Within LC-ωPBE, As₂CdFr₂Zn in Amm2, no. 38 is found to have a volume per atom of 32.7 Å3/atom. HfSSe in Cm was studied in r2SCAN+D3(BJ), where its volume per atom equals 23.9 Å3/atom.